Al6GaN7 (space group R3m) (-3% (0001) biaxial strain) was studied in LDA, where its average electron effective mass equals 0.37 m_e.
Cu2KNbSe4 (space group Ama2) (under 2 GPa) was studied in PW91 (remark: doubtful), where its average electron effective mass equals 1.37 m_e.
Within PBE+D3, cubic perovskite rubidium zinc fluoride (space group Pm-3m) (-1% (110) biaxial strain) is found to have an average electron effective mass of 0.46 m_e.
Within r2SCAN, a two-dimensional structure of Mo2S5Se3W2 (+2.4% in-plane uniaxial strain perpendicular to the shortest lattice vector) is found to have an average electron effective mass of 0.38 m_e.
Within r2SCAN+D3(BJ), GeSiO4 (space group C2) (at 12 GPa) is found to have an average electron effective mass of 0.51 m_e.
Ba3O9Ti2Zr (space group Amm2) was studied in r2SCAN+D3(BJ)-ATM (remark: doubtful: the result may have an error that comes from the set-up or the analysis), where its average electron effective mass equals 0.75 m_e.
yttrium scandate (space group P3m1) was studied in r2SCAN, where its average electron effective mass equals 0.96 m_e.
Within PBEsol, Cs2I6SnZn (space group P4/m) is found to have an average electron effective mass of 0.36 m_e.
CdO2Sn (space group Cm) was studied in LDA, where its average electron effective mass equals 0.18 m_e.
Within r2SCAN, F4In2Zn (space group I4/mmm) is found to have an average electron effective mass of 0.42 m_e.
Within revPBE, In2Ge2O7 (space group Fd-3m) (+2% biaxial strain in the (001) plane) is found to have an average electron effective mass of 0.18 m_e.
GeSi2O6 (space group C2) was studied in PBEsol, where its average electron effective mass equals 0.53 m_e.
BGaNP (space group P-6m2) (+0.5% (0001) biaxial strain) was studied in r2SCAN+rVV10, where its average electron effective mass equals 0.25 m_e.
magnesium sulfide (space group Fm-3m) (keeping the MgSe lattice) was studied in PBE, where its average electron effective mass equals 0.34 m_e.
Within r2SCAN, AsCa2H3O6 (space group P-62m) is found to have an average electron effective mass of 0.58 m_e.
MoS2Se6W3 (space group Pm) (+4.5% [010] uniaxial strain) was studied in GFN1-xTB (tight binding), where its average electron effective mass equals 0.90 m_e.
thallium lead iodide (space group Pm-3m) (under 6 GPa) was studied in PBE, where its average electron effective mass equals 0.08 m_e.
Measurements on Si3N4 (amorphous) find an electron mass of 0.5 m_e (film, approximate value). beta-silicon nitride was studied in PBE, where its average electron effective mass equals 0.50 m_e.
In the lab, Nb2O5 (α) shows an electron mass of 4 m_e (oxygen-deficient, n-type, Seebeck effect). Within PBE, Nb2O5 (space group Pbam) (+1.5% biaxial strain in the (010) plane, other dimensions held) is found to have an average electron effective mass of 0.94 m_e.
Within optB88-vdW, AgLaO7Ta2 (space group I-4m2) (-3% uniaxial deformation along [110], cell otherwise fixed) is found to have an average electron effective mass of 0.51 m_e.
When unstrained BaTiO3 (phase not stated) is measured, the electron mass is 10 m_e (smallest effective mass, slightly oxygen-deficient). Within PBE, cubic barium titanate (space group Pm-3m) (+4.5% uniaxial deformation along [001], cell otherwise fixed) is found to have an average electron effective mass of 0.62 m_e.
COSSi2 (space group Cc) (-2.4% [010] uniaxial strain) was studied in PBEsol (remark: doubtful), where its average electron effective mass equals 0.60 m_e.
Al3PAs2 (space group Imm2) (+2% uniaxial strain along [010], other dimensions held) was studied in LDA, where its average electron effective mass equals 0.35 m_e.
Cd6S7Zn (space group I-4m2) was studied in LDA, where its average electron effective mass equals 0.11 m_e.